self-consistent HSE06 on r²SCAN+rVV10 geometries predicts that a short-circuited TiN(111)/Al0.67Sc0.33N(0001)/TiN(111) capacitor with a wurtzite film and N-terminated electrodes (thickness = 8 cation planes, lower-concentration cation in ordered zigzag chains, misfit strain applied to the rock-salt TiN electrodes, abrupt interfaces and a single domain assumed) (remark: not checked against measurements; the electrode is strained by up to 5.6%; a hybrid is unreliable in the metal) has an out-of-plane electric field in the film (negative if it opposes the polarization) of -0.3 MV/cm.